{"compound": "RuAsS", "space_group": "P21/c, monoclinic", "system": "on the lattice of RuAsSe", "method": "GGA-PBEsol", "lowest optical-branch frequency at the BZ center (negative for an imaginary mode) [1/cm]": 129.8}
{"compound": "EuCuGe3", "space_group": "I4mm", "method": "r²SCAN", "lowest optical-branch frequency at the BZ center (negative for an imaginary mode) [1/cm]": 80.71}